Within GGA-PBEsol, MgCaO2 [R-3m] (-0.8% biaxial strain in the (0001) plane) is found to have a static relative permittivity of 13.2.
In the lab, MnGaGe (P4/nmm) shows an ordered moment of 1.66 μB (Cu2Sb type, for Mn, M(I) site). MnGaGe [P4/nmm] was studied in vdW-DF, where its density of states within about 0.2 eV of the Fermi energy equals 0.539 states/eV per atom, its spin polarization around the Fermi energy equals 31.58 % and its largest single-site spin moment (m_max) equals 2.603 μB.
MgHgZnTe₃ [Pmm2] was studied in GGA-PBEsol (remark: without LO-TO splitting), where its maximum zone-center phonon frequency (no LO-TO splitting) equals 288 cm^-1.
Within HISS, Ga2Al4P3N3 [P3m1] is found to have a calculated E_gap of 0.77 eV.